Computed values

Q: What does DFT (r2SCAN) give for B on Ga's site next to Li on Ga's site in wurtzite GaN (P63mc) (charge -1, C1 symmetry, local vibrational mode: the 3rd highest of 9, mostly of atoms other than the defect's B and Li, in a phonon gap) (remark: its lab check passed, but had no case like this)?
A: The harmonic wavenumber is 501 cm-1 and the harmonic wavenumber (⁶Li in place of ⁷Li at the defect's Li) is 502 cm-1.

Q: What does DFT-PBEsol give for the band of the bend of OH bonded to Si (mixed with the motion of the slab's own bonds; one mode per cell) at the reacting site before the step O-HfCl3* + H → O-HfCl2* + HCl (earlier: HfCl4 binds at O-H and loses Cl as HCl) on alpha-cristobalite SiO2 (101) surface carrying 4.9 × 10¹⁴ single silanols/cm² (computational cell 1.6 nm² in area) (remark: such values missed their lab check in r2SCAN+rVV10; less sure, as it couples to atoms that were held)?
A: The harmonic wavenumber is 837 cm-1.